Computed values

| Crystal | System | Functional | Remark | Relaxation contribution to the O 1s chemical shift with respect to the substrate peak [eV] |
|---|---|---|---|---|
| hydroxylated wurtzite ZnO(0001) (5.6 bridging OH/nm²) | surface O atom (bonded to H and 2 Zn; accepting an H bond from O; 0.2 Å above the adsorbate-free surface's top heavy atom; one of 2 alike) beside reacted AlCl3 (split into AlCl2 (on O and Zn) and Cl (on Zn)), adsorbed at a surface density of 0.92 × 10¹⁴ per cm² | r²SCAN ΔSCF on r²SCAN+rVV10 geometries | its lab check passed, but had no case like this; the slab has an unscreened polarization field; other products may be lower | 1.05 |